Calculated properties

interstitial H in amorphous Ga-Zn oxide (Ga:Zn = 2:1); HSE06 hybrid DFT (remark: a learned potential made the glass; the activation energy is too high, to judge by measurements); sample-to-sample σ of the long-range E_m referenced to the deepest site, q = +1: 0.15 eV
a-Sn-Zn-O (Sn:Zn = 1:2) containing an H_i defect; HSE06 (relaxed in HSE06) (remark: a learned potential made the glass; the activation energy is too high, to judge by measurements on In-Ga-Zn oxides); sample-to-sample σ of the long-range E_m referenced to the deepest site, q = +1: 0.10 eV
interstitial H in amorphous In-Ga-Zn oxide (In:Ga:Zn = 2:1:1); HSE06 hybrid DFT (remark: a learned potential made the glass; the activation energy is too high, to judge by measurements); sample-to-sample σ of the long-range E_m referenced to the deepest site, q = +1: 0.18 eV